Within DFT-PBEsol, rock-salt YSe (at 3 GPa) is found to have a theoretical bandgap of 0.00 eV. Measurements on YSe (Fm-3m) at ambient pressure find a band gap of 0 eV (a metal, no gap). Hg$_{2}$ZnSeTe$_{2}$ (space group P3m1, #156) (at 6 GPa) was studied in AM05, where its theoretical bandgap equals 0.00 eV. Sr$_{2}$Sc$_{2}$Se$_{5}$ (space group Ima2, #46) was studied in DFT-PBEsol, where its theoretical bandgap equals 1.16 eV. Si$_{2}$HCl$_{5}$ (space group P2$_{1}$/c, #14) was studied in HSEsol, where its theoretical bandgap equals 5.92 eV.